Calculated properties

Formula	Case	Theory	Remark	Isotropic ¹¹⁵In hyperfine coupling a [MHz]	Axial ¹¹⁵In hyperfine coupling b (A∥ = a + 2b) [MHz]
bixbyite indium sesquioxide	point defect Os_In, charge +1, spin 1, on the In site with 6 O at a mean 2.18 Å, about Ci symmetry, nucleus: In with 6 O at 2.12 to 2.29 Å, 3.35 Å from the atom with the most spin, mean of 2 alike	PBEsol on HSE06 geometries	the isotropic part lacks core polarization	119	4.01